Calculated properties

r2SCAN predicts that the (11-20) surface of RhCo (R-3m, #166) (9.1 Å film) has a magnetic moment of 1.5 μB/atom.

PBE+D3(BJ) predicts that the point defect C_N (next to 1 Ge and 2 Si) in ordered Ge0.5Si2.5N4 (I-4, #82) (1 in 16) has a theoretical widest gap near the Fermi level of 2.124 eV and a theoretical gap between filled and empty levels of 0.922 eV.